Relaxed structures from a DFT study of the reaction AsH2C(CH3)3(g) + CH3* → AsHC(CH3)3* + CH4(g) (exchange with a surface group; the molecule's H atom bonds to the surface group's C atom, and the rest of the molecule stays on the surface) at a surface Ga atom on otherwise clean GaAs(001)-c(4×4)α

They can include metastable forms and reference structures, such as a clean host or a free molecule. Learned potentials proposed many of the starting structures, and made any amorphous part.

A slab (As35CGa27H16), relaxed in r2SCAN+rVV10 with the first 28 atoms held:
79
Lattice="11.2954 0 0 0 11.2954 0 0 0 30" pbc="T T F"
H 0.589 0.589 6
H 6.237 0.589 6
H 2.235 2.235 6
H 7.882 2.235 6
H 5.058 5.058 6
H 10.706 5.058 6
H 0.589 6.237 6
H 6.237 6.237 6
H 2.235 7.882 6
H 7.882 7.882 6
H 5.058 10.706 6
H 10.706 10.706 6
As 1.412 1.412 6.994
As 7.06 1.412 6.994
As 4.236 4.236 6.994
As 9.883 4.236 6.994
As 1.412 7.06 6.994
As 7.06 7.06 6.994
As 4.236 9.883 6.994
As 9.883 9.883 6.994
Ga 2.824 0 8.406
Ga 8.472 0 8.406
Ga 0 2.824 8.406
Ga 5.648 2.824 8.406
Ga 2.824 5.648 8.406
Ga 8.472 5.648 8.406
Ga 0 8.472 8.406
Ga 5.648 8.472 8.406
As 9.876 1.437 9.814
As 4.232 1.46 9.823
As 1.46 4.232 9.823
As 7.094 4.206 9.813
As 4.207 7.094 9.813
As 9.889 7.103 9.82
As 1.437 9.875 9.814
As 7.103 9.889 9.82
Ga 0.03 0.03 11.219
Ga 5.693 0.051 11.212
Ga 5.609 5.609 11.176
Ga 0.051 5.694 11.211
Ga 8.598 8.598 11.247
Ga 2.905 2.905 11.279
Ga 8.554 2.885 11.256
Ga 2.886 8.554 11.256
As 7.088 7.088 12.432
As 1.461 1.461 12.599
As 10.009 4.24 12.639
As 4.24 10.009 12.639
As 7.12 1.47 12.656
As 1.47 7.121 12.656
As 4.269 4.269 12.773
As 9.968 9.968 12.757
Ga 8.44 5.658 13.817
Ga 5.658 8.44 13.816
Ga 2.842 0.153 14.124
Ga 8.687 0.289 14.136
Ga 0.153 2.843 14.124
Ga 0.289 8.687 14.136
Ga 5.661 2.749 14.16
Ga 2.749 5.661 14.16
As 9.923 7.052 15.213
As 7.052 9.923 15.212
As 7.114 4.365 15.433
As 4.366 7.113 15.433
As 10.178 1.397 15.71
As 4.23 1.46 15.679
As 1.46 4.23 15.679
As 1.397 10.178 15.711
Ga 9.273 3.556 16.127
Ga 3.557 9.274 16.127
As 8.031 8.031 16.462
As 10.863 5.375 16.796
Ga 6.181 6.181 16.788
As 5.376 10.863 16.795
H 8.656 8.657 17.692
C 5.951 5.95 18.718
H 5.198 5.18 18.89
H 6.888 5.639 19.18
H 5.616 6.881 19.176

A slab (As36C5Ga27H27), relaxed in r2SCAN+rVV10 with the first 28 atoms held:
95
Lattice="11.2954 0 0 0 11.2954 0 0 0 30" pbc="T T F"
H 0.589 0.589 6
H 6.237 0.589 6
H 2.235 2.235 6
H 7.882 2.235 6
H 5.058 5.058 6
H 10.706 5.058 6
H 0.589 6.237 6
H 6.237 6.237 6
H 2.235 7.882 6
H 7.882 7.882 6
H 5.058 10.706 6
H 10.706 10.706 6
As 1.412 1.412 6.994
As 7.06 1.412 6.994
As 4.236 4.236 6.994
As 9.883 4.236 6.994
As 1.412 7.06 6.994
As 7.06 7.06 6.994
As 4.236 9.883 6.994
As 9.883 9.883 6.994
Ga 2.824 0 8.406
Ga 8.472 0 8.406
Ga 0 2.824 8.406
Ga 5.648 2.824 8.406
Ga 2.824 5.648 8.406
Ga 8.472 5.648 8.406
Ga 0 8.472 8.406
Ga 5.648 8.472 8.406
As 9.874 1.437 9.814
As 4.233 1.459 9.82
As 1.462 4.231 9.825
As 7.094 4.206 9.811
As 4.207 7.093 9.815
As 9.888 7.104 9.819
As 1.436 9.876 9.813
As 7.101 9.89 9.822
Ga 0.034 0.035 11.219
Ga 5.692 0.054 11.214
Ga 5.615 5.61 11.177
Ga 0.044 5.689 11.211
Ga 8.597 8.598 11.247
Ga 2.912 2.903 11.278
Ga 8.552 2.886 11.255
Ga 2.883 8.554 11.255
As 7.099 7.079 12.436
As 1.461 1.47 12.598
As 10.004 4.235 12.64
As 4.237 10.012 12.641
As 7.116 1.474 12.661
As 1.463 7.121 12.651
As 4.279 4.264 12.774
As 9.962 9.978 12.753
Ga 8.442 5.639 13.83
Ga 5.663 8.438 13.801
Ga 2.834 0.16 14.123
Ga 8.696 0.309 14.139
Ga 0.13 2.837 14.124
Ga 2.744 5.651 14.14
Ga 0.274 8.69 14.126
Ga 5.668 2.753 14.179
As 9.924 7.051 15.201
As 7.055 9.92 15.206
As 4.361 7.102 15.402
As 7.145 4.357 15.461
As 10.181 1.417 15.706
As 4.226 1.455 15.69
As 1.459 4.227 15.659
As 1.38 10.177 15.705
Ga 3.528 9.246 16.084
Ga 9.24 3.54 16.385
As 8.027 8.021 16.455
As 10.906 5.41 16.785
Ga 6.165 6.169 16.762
As 5.343 10.818 16.769
H 8.651 8.647 17.688
H 8.11 0.443 18.03
H 6.221 2.207 18.26
C 5.851 6.034 18.698
As 8.954 3.16 18.927
H 5.084 5.279 18.876
C 8.197 0.438 19.119
H 5.494 6.992 19.079
H 6.759 5.756 19.233
C 6.351 2.145 19.343
H 9.226 0.179 19.378
H 10.289 2.792 19.521
H 7.539 10.945 19.498
H 5.662 1.376 19.707
C 7.779 1.772 19.73
H 6.055 3.1 19.783
H 8.668 4.337 19.831
C 7.953 1.758 21.242
H 8.978 1.521 21.531
H 7.299 0.99 21.67
H 7.679 2.715 21.69

A slab (As36C5Ga27H27), relaxed in r2SCAN+rVV10 with the first 28 atoms held:
95
Lattice="11.2954 0 0 0 11.2954 0 0 0 30" pbc="T T F"
H 0.589 0.589 6
H 6.237 0.589 6
H 2.235 2.235 6
H 7.882 2.235 6
H 5.058 5.058 6
H 10.706 5.058 6
H 0.589 6.237 6
H 6.237 6.237 6
H 2.235 7.882 6
H 7.882 7.882 6
H 5.058 10.706 6
H 10.706 10.706 6
As 1.412 1.412 6.994
As 7.06 1.412 6.994
As 4.236 4.236 6.994
As 9.883 4.236 6.994
As 1.412 7.06 6.994
As 7.06 7.06 6.994
As 4.236 9.883 6.994
As 9.883 9.883 6.994
Ga 2.824 0 8.406
Ga 8.472 0 8.406
Ga 0 2.824 8.406
Ga 5.648 2.824 8.406
Ga 2.824 5.648 8.406
Ga 8.472 5.648 8.406
Ga 0 8.472 8.406
Ga 5.648 8.472 8.406
As 9.874 1.438 9.814
As 4.232 1.462 9.823
As 1.46 4.232 9.819
As 7.094 4.207 9.817
As 4.208 7.09 9.812
As 9.89 7.102 9.821
As 1.433 9.877 9.815
As 7.104 9.888 9.818
Ga 0.031 0.038 11.224
Ga 5.694 0.048 11.207
Ga 5.613 5.613 11.183
Ga 0.05 5.688 11.209
Ga 2.885 8.551 11.248
Ga 8.598 8.597 11.245
Ga 2.905 2.911 11.277
Ga 8.553 2.883 11.26
As 7.088 7.098 12.44
As 1.47 1.466 12.6
As 10.012 4.237 12.645
As 1.472 7.111 12.648
As 4.24 10.005 12.626
As 7.121 1.463 12.66
As 4.271 4.267 12.779
As 9.964 9.97 12.756
Ga 8.44 5.659 13.814
Ga 5.649 8.455 13.819
Ga 2.847 0.127 14.108
Ga 8.684 0.282 14.148
Ga 0.162 2.839 14.13
Ga 0.295 8.688 14.115
Ga 5.654 2.733 14.162
Ga 2.756 5.666 14.163
As 9.918 7.061 15.213
As 7.03 9.932 15.23
As 7.11 4.356 15.424
As 4.362 7.141 15.415
As 4.217 1.439 15.674
As 10.184 1.393 15.721
As 1.461 4.24 15.688
As 1.412 10.174 15.659
Ga 9.268 3.552 16.122
Ga 3.503 9.2 16.376
As 8.009 8.022 16.454
As 10.852 5.38 16.792
Ga 6.155 6.172 16.753
As 5.362 10.871 16.823
H 8.62 8.632 17.701
H 0.104 9.32 18.097
H 1.71 11.217 18.556
C 5.959 5.924 18.693
As 2.917 8.459 18.789
H 5.091 5.291 18.887
H 2.492 7.025 18.987
H 6.847 5.437 19.099
H 5.822 6.881 19.197
H 11.244 7.976 19.245
C 0.148 9.046 19.153
C 1.766 10.919 19.605
H 10.645 9.587 19.673
H 4.017 8.48 19.823
C 1.486 9.429 19.78
H 2.747 11.199 19.995
H 1.013 0.198 20.153
C 1.534 9.024 21.248
H 1.378 7.951 21.378
H 2.484 9.295 21.712
H 0.737 9.546 21.788

A slab (As36C5Ga27H27), relaxed in r2SCAN+rVV10 with the first 28 atoms held:
95
Lattice="11.2954 0 0 0 11.2954 0 0 0 30" pbc="T T F"
H 0.589 0.589 6
H 6.237 0.589 6
H 2.235 2.235 6
H 7.882 2.235 6
H 5.058 5.058 6
H 10.706 5.058 6
H 0.589 6.237 6
H 6.237 6.237 6
H 2.235 7.882 6
H 7.882 7.882 6
H 5.058 10.706 6
H 10.706 10.706 6
As 1.412 1.412 6.994
As 7.06 1.412 6.994
As 4.236 4.236 6.994
As 9.883 4.236 6.994
As 1.412 7.06 6.994
As 7.06 7.06 6.994
As 4.236 9.883 6.994
As 9.883 9.883 6.994
Ga 2.824 0 8.406
Ga 8.472 0 8.406
Ga 0 2.824 8.406
Ga 5.648 2.824 8.406
Ga 2.824 5.648 8.406
Ga 8.472 5.648 8.406
Ga 0 8.472 8.406
Ga 5.648 8.472 8.406
As 9.875 1.437 9.814
As 4.233 1.462 9.824
As 1.461 4.231 9.819
As 7.094 4.207 9.816
As 4.209 7.091 9.811
As 9.89 7.102 9.821
As 1.434 9.877 9.815
As 7.103 9.888 9.818
Ga 0.032 0.038 11.223
Ga 5.692 0.047 11.21
Ga 5.612 5.612 11.182
Ga 0.052 5.688 11.208
Ga 2.886 8.551 11.248
Ga 8.597 8.597 11.245
Ga 2.906 2.911 11.278
Ga 8.552 2.882 11.258
As 7.086 7.097 12.439
As 1.469 1.467 12.601
As 10.012 4.236 12.642
As 1.475 7.109 12.647
As 4.238 10.005 12.63
As 7.121 1.464 12.66
As 4.269 4.269 12.779
As 9.966 9.969 12.754
Ga 8.44 5.658 13.81
Ga 5.646 8.449 13.82
Ga 2.84 0.126 14.114
Ga 8.688 0.283 14.143
Ga 0.163 2.843 14.129
Ga 0.3 8.686 14.112
Ga 5.653 2.737 14.161
Ga 2.756 5.667 14.169
As 9.924 7.058 15.202
As 7.038 9.93 15.216
As 7.11 4.36 15.424
As 4.362 7.141 15.431
As 4.219 1.439 15.674
As 10.185 1.395 15.719
As 1.461 4.239 15.692
As 1.407 10.169 15.664
Ga 9.266 3.55 16.119
As 8.023 8.027 16.446
Ga 3.516 9.214 16.373
As 10.848 5.38 16.789
Ga 6.167 6.178 16.759
As 5.38 10.874 16.812
H 8.645 8.644 17.685
H 1.794 0.114 18.563
H 1.473 7.706 18.602
C 6.016 5.947 18.706
As 2.741 8.513 18.732
H 5.157 5.311 18.928
H 0.392 10.429 18.982
H 6.917 5.471 19.093
H 5.885 6.91 19.2
C 1.293 10.894 19.385
H 3.494 7.554 19.626
H 4.027 11.033 19.727
H 0.986 0.352 20.118
C 2.205 9.884 20.074
C 3.491 10.554 20.549
H 0.578 8.691 20.894
H 4.165 9.842 21.032
C 1.487 9.195 21.227
H 3.242 0.033 21.281
H 2.125 8.461 21.724
H 1.199 9.947 21.97
